Computed values

Nb2Rh [I4/mcm, no. 140]
functional: DFT-PBEsol
energy of formation: -0.26 eV per atom